DFT results

(100) Ir₈Co surface (I4/mmm, No. 139), 12.1 Å film
functional: MACE-MPA-0 (machine-learned potential)
surface energy: 2.92 J/m²

MnAu3 (P63/mmc), (0001) surface, 9.4 Å film
functional: r2SCAN
remark: not the ground state
surface energy: 0.99 J/m²